First-principles data

Q: What does HSE06 give for the molybdenum interstitial in cubic BAs (neutral) (remark: from a small supercell, whose images affect the defect strongly)?
A: The Mo-B bond length (4 nearest B atoms) is 2.14 Å, the Mo–B stretching force constant for the 4 nearest B neighbors is 6.0 eV/Å², the Mo-As bond length (6 nearest As atoms) is 2.54 Å and the Mo–As stretching force constant for the 6 nearest As neighbors is 9.5 eV/Å².